Calculated properties

Al5AgCu4 (space group P4/mmm, No. 123), constrained to the Cu4NiAl5 lattice by SOGGA11 => DOS near E_F (about ±0.2 eV) 0.345 states/eV per atom